DFT results

Q: What does r²SCAN give for BaPdGe3 [I4mm]?
A: The calculated band gap is 0.00 eV.

Q: What does HSE give for rhombohedral TeF$_6$ [R$\bar{3}$]?
A: The calculated band gap is 7.20 eV.